{"compound": "2H-MoSe2", "space_group": "P63/mmc", "system": "interstitial O", "method": "G0W0@r2SCAN + r2SCAN+rVV10 relaxation energies", "remark": "a lower state may be missing; a charge may not be stable; not converged with the cell's size; not checked against measurements", "E(0/-1) - E_VBM [eV]": 1.33}
{"compound": "4H-silicon carbide", "system": "vacancy-Si pair (VC–SiC), 4H polytype, charge -1, spin 1/2, on the quasi-cubic site of C and the quasi-cubic site of C, about C1 symmetry, nucleus: C with 4 Si at 1.86 to 1.92 Å, 4.77 Å from the atom with the most spin", "method": "DFT-HSE06", "smallest-magnitude principal value of the ¹³C hyperfine tensor [MHz]": 8.67, "intermediate-magnitude principal value of the ¹³C hyperfine tensor [MHz]": 9.05, "A(¹³C) principal value (largest in magnitude) [MHz]": 17.9, "core spin-polarisation contribution to the ¹³C Fermi contact term [MHz]": -3.02}
{"compound": "the aqueous cleavage of the Y-O bond of YCl2(H2O)-OY(OH)2(H2O) (a cluster model of Y2O3) by acid hydrolysis with H3O⁺", "system": "3 further explicit waters, etchant at 1 mol/L, hydrolysis", "method": "ωB97M-V/SMD//B3LYP-D4", "remark": "this method missed its lab check; the metal has fewer neighbors than in many solids, so may react far more easily than its film; the metal may hold too few waters; ωB97M-V's barriers on metals are below measured ones; forms with a further bridge, which can be much lower, were left out", "maximum Gibbs energy rise from the reactants or any minimum to a later transition state at 25 °C [kJ/mol]": 59.2, "decadic logarithm of the Eyring–Polanyi rate per bond in s⁻¹ at 25 °C with etchant at 1 mol dm⁻³": 2.4}
{"compound": "(100)-(2×1) Si₀.₅Ge₀.₅ with one Cl on each dimer atom", "system": "etch step (*Si)SiCl3 → *SiCl + SiCl2(g) (SiCl2 leaving; once the site has reacted with 2 Cl2), 1.22 nm² supercell", "method": "ωB97M-V//r2SCAN+rVV10", "remark": "not checked against measurements; includes the strain of a crowded layer; one random arrangement of the alloy", "ΔE of reaction to fully separated products, at the best site located [eV]": 0.68, "ΔE_rxn before desorption of the products [eV]": 0.48}
{"compound": "gas-phase H-loss channel [AsH₃]⁺ → [AsH₂]⁺ + H", "method": "ωB97M-V//ωB97X-D3(BJ)", "remark": "not checked against measurements", "dissociation energy (T = 0 K) [eV]": 2.69}
{"compound": "amorphous SiO₂ with 4.1 OH/nm²", "system": "SiCl4 adsorbed, surface cell area 1.45 nm²", "method": "transition-state theory on HSE06-D3(BJ)//r2SCAN+rVV10", "remark": "not checked against measurements; one patch of a glass that a learned potential made; the reference surface relaxed to a lower form; the slab has a lower form", "Arrhenius activation energy E_a,des for desorption of the intact molecule, T = 250 °C [eV]": 0.64, "log10 of the molecular desorption rate constant in s⁻¹ at 150 °C": 8.1, "log10 of the molecular desorption rate constant in s⁻¹ at 250 °C": 9.6, "log10 of the molecular desorption rate constant in s⁻¹ at 350 °C": 10.6, "log10 of the molecular desorption rate constant in s⁻¹ at 450 °C": 11.2}
{"compound": "I in place of one Rh atom in the top plane of the Rh(111) surface", "system": "I relaxes off the site", "method": "rev-vdW-DF2", "I z-coordinate relative to the top atoms of the clean slab (positive towards vacuum) [angstrom]": 1.28, "I off-centering distance [angstrom]": 1.35, "I–Rh nearest-neighbour distance [angstrom]": 2.69, "Bader charge on I [e]": -0.02, "largest host-lattice atomic displacement u_max [angstrom]": 0.09}
{"compound": "pristine NiAl(110)", "system": "P atom (bonded to 2 Ni and 2 Al of the surface) of reacted PCl3 (split into P (on Al and Ni) and 3 × Cl (on Al and Ni)), surface coverage 1.08 nm⁻²", "method": "r2SCAN ΔSCF on r2SCAN+rVV10 geometries", "remark": "its lab check passed, but had no case like this; other products may be lower", "E_B(P 2p3/2) (E_F = 0, calibrated to one experimental line) [eV]": 127.85}